First-principles data

HISS run on MoRh (P4/mmm) finished: lowest optical phonon frequency at Γ (imaginary shown as negative) = 159.2 1/cm
DFT (PBEsol) run on Ca4PbTe5 (I4/mmm), at 0.5 GPa finished: lowest optical phonon frequency at Γ (imaginary shown as negative) = 26.76 1/cm
HSEsol run on PbTiF6 (Fm-3m), on the lattice of CaTiF6 finished: lowest optical phonon frequency at Γ (imaginary shown as negative) = -132.4 1/cm
GFN1-xTB (tight binding) run on SnSi5C6 (P3m1) finished: lowest optical phonon frequency at Γ (imaginary shown as negative) = 81.20 1/cm